Calculated properties

tetragonal GaSiSb(101) (space group P4_12_12) | r2SCAN (remark: may be polar) | surface energy σ 0.88 J/m²
CAsOF7 (space group Cm) | HSE06 | calculated Eg 7.39 eV
hexagonal LuCl (space group P-6m2) | r2SCAN | bulk modulus B0 52 GPa
trigonal ordered Cs0.5K0.5ZnAs(11-21) (space group P-3m1) | r²SCAN+rVV10 | surface energy σ 0.56 J/m²
monoclinic Cs3GaO3(110) (space group P2_1/c) | r2SCAN | surface energy σ 0.28 J/m²
hexagonal GaAl2Si2As3(11-20) (space group P6_3mc) | r²SCAN+rVV10 | ionisation energy 5.24 eV
monoclinic LiTi5N6 (space group C2/m) | PBEsol | E_f -1.78 eV/atom
orthorhombic Hf2BN (space group Cmcm) | r2SCAN | theoretical density 12.91 g/cm3 | formation energy ΔEcp relative to the most competing phases 63 meV atom⁻¹ | cohesive energy 7.27 eV/atom | density of states at the Fermi level 0.24 per eV per atom
orthorhombic TmTh2Pt2AgSn3 (space group Imm2) | r²SCAN+rVV10 | shear modulus 46 GPa | modulus of elasticity in tension 120 GPa
cubic Pb7GeTe8 (space group Fm-3m) | r²SCAN+rVV10 | min. optical phonon freq. -72 cm-1 | frequency of the highest optical mode at the Γ point (LO–TO splitting included) 122 cm-1
orthorhombic KPbBi (space group Pnma) | r²SCAN+rVV10 | magnetization M 0.00 μ_B/atom
monoclinic ZnSc8Hf6N15 (space group C2/m) | r²SCAN, from the optical spectrum | plasma frequency ωp of the free electrons 5.18 eV
tetragonal GeNbTe (space group P4/nmm) | r²SCAN+rVV10 | shear modulus 34 GPa | modulus of elasticity in tension 85 GPa
tetragonal Fe3Ni2Cu3 (space group P4/mmm) | r2SCAN | shear modulus 76 GPa | modulus of elasticity in tension 200 GPa
β′-MoO3 (space group P2_1/c) | HSE06 | calculated Eg 2.75 eV; vs lab value: MoO3 (Pnma): optical gap 3.1 eV (commercial sample, approximate, optical absorption edge)
hexagonal ZrN(20-21) (space group P6_3/mmc) | r2SCAN | surface energy σ 2.17 J/m²
orthorhombic Cu2Ta4O11 (space group P2_12_12_1) | r²SCAN+U | E_f -2.71 eV/atom
tetragonal Zr2Mo3Tc4Pb (space group P4/mmm) | PBEsol | theoretical density 10.45 g/cm3 | density of states at the Fermi level 0.77 per eV per atom
MgAg2Sb (space group I4/mmm) | r2SCAN | E_f -0.08 eV/atom
triclinic SbNOF6 (space group P-1) | BSE on r²SCAN | O K-edge linear dichroism 15.33 Mb | Bethe-Salpeter exciton binding energy Eb of the first O 1s absorption peak 7.8 eV
cubic LuIr3B (space group Pm-3m) | SCAN | E_f -0.72 eV/atom
tetragonal ZnPtO2 (space group P-4m2), temperature: 300 | HSE06 | lattice thermal conductivity along the c axis at 300 K (BTE, HSE06) 22.03 W m-1 K-1
TiSn2O4 (space group P42/mbc) | r²SCAN+U | mean atomic volume 15.4 Å3/atom
rhombohedral As2Te2Se(0001) (space group R-3m) | r²SCAN+rVV10 | ionisation energy 5.07 eV